DFT results

[ωB97X-D3(BJ)] Ti(CH3)Cl3 + HI → TiCl3I + CH4 (gas-phase protonolysis): ΔS_rxn at 298 K and 1 bar = -13.7 J/(mol K), zero-point vibrational energy contribution to the heat of reaction = 13.9 kJ mol⁻¹
[ωB97X-D3(BJ)] the gas-phase protolysis B(CH3)2(OH) + H2O → B(CH3)(OH)2 + CH4: ΔS_rxn at 298 K and 1 bar = -16.4 J/(mol K), zero-point vibrational energy contribution to the heat of reaction = 5.1 kJ mol⁻¹
[ωB97X-D3(BJ)] ligand-exchange pathway from ZrH2Cl2 + AlH3 to ZrH3Cl + AlH2Cl in the gas phase: ΔS_rxn at 298 K and 1 bar = 8.5 J/(mol K), zero-point vibrational energy contribution to the heat of reaction = 0.3 kJ mol⁻¹
[ωB97X-D3(BJ)] ligand-exchange pathway from VCl4 + Si2H6 to VHCl3 + SiH3SiH2Cl in the gas phase: ΔS_rxn at 298 K and 1 bar = 44.1 J/(mol K), zero-point vibrational energy contribution to the heat of reaction = -1.9 kJ mol⁻¹
[ωB97X-D3(BJ)] the gas-phase protolysis RuCl4 + (CH3)2NNH2 → Ru(CH3N(CH3)NH)Cl3 + HCl (remark: a ground state's spin is unsure): ΔS_rxn at 298 K and 1 bar = -31.4 J/(mol K), zero-point vibrational energy contribution to the heat of reaction = -7.8 kJ mol⁻¹
[ωB97X-D3(BJ)] ligand-exchange pathway from TaHF4 + BH3 to TaH2F3 + BH2F in the gas phase: ΔS_rxn at 298 K and 1 bar = 14.2 J/(mol K), zero-point vibrational energy contribution to the heat of reaction = 3.7 kJ mol⁻¹
[ωB97X-D3(BJ)] the gas-phase ligand exchange Hf(N(CH3)2)4 + SiCl4 → Hf(N(CH3)2)3Cl + SiCl3N(CH3)2: ΔS_rxn at 298 K and 1 bar = 15.3 J/(mol K), zero-point vibrational energy contribution to the heat of reaction = 6.5 kJ mol⁻¹
[ωB97X-D3(BJ)] the gas-phase ligand exchange BBr3 + SiCl4 → BBr2Cl + SiBrCl3: ΔS_rxn at 298 K and 1 bar = 20.7 J/(mol K), zero-point vibrational energy contribution to the heat of reaction = 0.1 kJ mol⁻¹
[ωB97X-D3(BJ)] Sn(CH3)2F2 + HF → Sn(CH3)F3 + CH4 (gas-phase protonolysis): ΔS_rxn at 298 K and 1 bar = -9.0 J/(mol K), zero-point vibrational energy contribution to the heat of reaction = 3.7 kJ mol⁻¹
[ωB97X-D3(BJ)] bimolecular gas-phase abstraction step SiCl3 + NiCl2 → SiCl4 + NiCl: ΔS_rxn at 298 K and 1 bar = -30.3 J/(mol K), zero-point vibrational energy contribution to the heat of reaction = 2.2 kJ mol⁻¹
[PBE0-D3(BJ)] gas-phase reaction [Sc(SiH3)3]2 → 2 Sc(SiH3)3 (remark: not checked against measurements): entropy of reaction at 298 K and 1 bar = 262 J/(mol K)
[ωB97X-D3(BJ)] gas-phase abstraction Pt(MeCp)(CH3)3 + Br → Pt(MeCp)(CH2)(CH3)2 + HBr: ΔS_rxn at 298 K and 1 bar = 28.5 J/(mol K), zero-point vibrational energy contribution to the heat of reaction = -20.6 kJ mol⁻¹
[ωB97X-D3(BJ)] Pt(CH3O)F5 + CH3OH → Pt(CH3O)2F4 + HF (gas-phase protonolysis) (remark: a species has a lower, rearranged form): ΔS_rxn at 298 K and 1 bar = -33.8 J/(mol K), zero-point vibrational energy contribution to the heat of reaction = -9.0 kJ mol⁻¹
[ωB97X-D3(BJ)] ligand-exchange pathway from Ni(CH3)Cl + Al(CH3)3 to Ni(CH3)2 + Al(CH3)2Cl in the gas phase (remark: a ground state's spin is unsure): ΔS_rxn at 298 K and 1 bar = 2.0 J/(mol K), zero-point vibrational energy contribution to the heat of reaction = 0.5 kJ mol⁻¹
[ωB97X-D3(BJ)] ligand-exchange pathway from AlH2(CH3) + BH3 to AlH3 + BH2CH3 in the gas phase: ΔS_rxn at 298 K and 1 bar = -3.7 J/(mol K), zero-point vibrational energy contribution to the heat of reaction = 0.4 kJ mol⁻¹
[PBE0-D3(BJ)] gas-phase reaction LaCp2Br → LaCp2 + Br (remark: not checked against measurements): entropy of reaction at 298 K and 1 bar = 132 J/(mol K)
[ωB97X-D3(BJ)] gas-phase oxidative addition WCp2 + HF → WHCp2F: ΔS_rxn at 298 K and 1 bar = -156.8 J/(mol K), zero-point vibrational energy contribution to the heat of reaction = 12.3 kJ mol⁻¹
[ωB97X-D3(BJ) (ωB97X-V for some structures)] gas-phase ligand exchange Ru(C2H5)Cp(CO)2 + Al(CH3)3 → Ru(C2H5)(CH3)(CO)2 + Al(CH3)2Cp: ΔS_rxn at 298 K and 1 bar = 14.4 J/(mol K), zero-point vibrational energy contribution to the heat of reaction = -2.4 kJ mol⁻¹